Computed values

We ran MACE-MPA-0 (machine-learned potential) on a substitutional Sb impurity at the Sn site (4-fold site) in N<sub>4</sub>Sn<sub>3</sub> (space group I4<sub>1</sub>/amd, #141) (substituted fraction x = 1/12) and found that its energy of substitution is 1.60 eV.

When the (110) surface of orthorhombic tridymite (SiO2) (space group C2221) (13.2 Å film) is calculated with PBE, the ionization potential is 6.54 eV. Experimentally, SiO2 (amorphous) has an ionisation energy of 9.4 eV.

When the alpha-Al<sub>2</sub>O<sub>3</sub> (0001) surface (space group R-3c, #167) (d<sub>slab</sub> = 8.7 Å) is calculated with PBEsol, the ionization potential is 6.67 eV.

We ran PBEsol on the (110) surface of MgAgSb (space group F-43m) (4.6 Å film) and found that its mean NN distance is 2.690 Å, its slab thickness d between the centres of the outermost atoms is 2.387 Å and its smallest interatomic separation is 2.645 Å.

When a substitutional Ti impurity at the Ta site in Cu<sub>3</sub>SSe<sub>3</sub>Ta (space group R3m, #160) (substituted fraction x = 1/4) is calculated with optB88-vdW, the theoretical largest gap near E<sub>F</sub> is 1.575 eV and the theoretical occupied-unoccupied gap is 0.000 eV.

We ran LDA on the PdTe<sub>2</sub> (10-10) surface (space group P-3m1, #164) (d<sub>slab</sub> = 17.5 Å) and found that its theoretical VBM–CBM gap is 0.00 eV. In the lab, bulk PdTe2 (C6, P-3m1) shows a band gap of 0 eV (a metal, no gap).

We ran PBE on the Co<sub>2</sub>MnPd (110) surface (space group P4mm, #99) (d<sub>slab</sub> = 3.9 Å) and found that its magnetization M is 2.00 μB/atom.

When YGaAl2N4 (space group C2/m) is calculated with PET-OMat-S (machine-learned potential), the cell volume per atom is 10.4 A^3/atom.

We ran r2SCAN+rVV10+SOC on a substitutional Ta impurity at the Nb site (next to 4 S and 2 Se) in NbSSe<sub>3</sub>W (space group Pmm2, #25) (substituted fraction x = 1/4) (remark: doubtful: it includes the strain energy of another functional's geometry) and found that its energy of substitution is 0.10 eV.

We ran PBE on Si<sub>5</sub>Sn (space group Cm, #8) (remark: doubtful) and found that its static dielectric constant κ is 14.7.

We ran LDA on the NbSi<sub>4</sub>W (100) surface (space group C2/m, #12) (d<sub>slab</sub> = 4.0 Å) and found that its theoretical VBM–CBM gap is 0.00 eV.

We ran LDA on a substitutional In impurity at the Si site (site 1 of 2) in Ge<sub>2</sub>N<sub>8</sub>Si<sub>3</sub>Sn (space group C2, #5) (substituted fraction x = 1/6) and found that its theoretical largest gap near E<sub>F</sub> is 1.934 eV and its theoretical occupied-unoccupied gap is 0.000 eV.

We ran LDA on the (100) surface of GaSn (space group I-4m2) (13.9 Å film) and found that its near-Fermi-level density of states (DOS, window half-width ≈ 0.2 eV) is 0.352 states/eV per atom.

We ran r²SCAN on a substitutional C impurity at the Ge site (next to 1 Ge and 3 Si) in ordered Si<sub>0.5</sub>Ge<sub>0.5</sub> (space group R3m, #160) (with 6.25% carbon) and found that its theoretical occupied-unoccupied gap is 0.000 eV.

We ran PBEsol on a neutral Ge-on-Si antisite in Ge<sub>3</sub>Si<sub>2</sub>Sn (space group I-4m2, #119) (30-atom cell, chemical potentials of the pure elements) and found that its formation energy E<sub>f</sub> is -0.08 eV.

When ordered PbSi<sub>1.5</sub>Ge<sub>2.5</sub> (space group Imm2, #44) is calculated with r²SCAN, the formation enthalpy is 0.16 eV per atom.